DFT results

When Sc$_{2}$Te$_{2}$Se [No. 9] ([010], [001] shear strain component = +4.5%) is calculated with evGW0@r2SCAN, the calculated energy band gap is 1.66 eV.

We ran DD-r2SCANH on Na$_{2}$ZnO$_{2}$ [No. 139] and found that its calculated energy band gap is 4.60 eV.